Calculated properties

With r2SCAN+rVV10, we obtain for the band of the skeletal bend at N bonded to two C and Si (mixed with the skeletal bend at Si bonded to two C, N and O; one mode per cell) at the reacting site after the step O-H* + SiMe3(NEt2) → O-SiMe2(NEt2)* + CH4 on amorphous SiO2 with 4.1 OH per nm² (1.5 nm² cell) (remark: one small patch, and a learned potential made the glass; the product may have lower forms) a weight of the assigned motion in the band of 36 %.
Calculations on the band of the scissor of NH2 bonded to Hf and N (mixed with the scissor of NH2 bonded to Hf and Si; one mode per cell) at the reacting site after the step N-HfCl3* + N2H4 → N-HfCl2(NHNH2)* + HCl (earlier: HfCl4 binds at N-H and loses Cl as HCl) on β-Si3N4(0001) with NH2 and NH coverages of 6.0 and 6.0 nm⁻² (1.5 nm² cell) with r2SCAN+rVV10 (remark: the product may have lower forms) yield a weight of the assigned motion in the band of 76 %.